According to DFT (PBEsol), SiSn (space group Cm) (remark: doubtful: it includes the strain energy of another functional's geometry) has a ΔH_f of 0.16 eV atom⁻¹.
At the DFT (r2SCAN) level, KLaTiO4 (space group P4/nmm) shows a ΔH_f of -3.31 eV atom⁻¹.
According to rev-vdW-DF2, MoVTe4 (space group P-6m2) has a ΔH_f of -0.28 eV atom⁻¹.
At the revTPSS level, Ni2OSI2 (space group Pmm2) (remark: doubtful: it includes the strain energy of another functional's geometry) shows a ΔH_f of -0.21 eV atom⁻¹.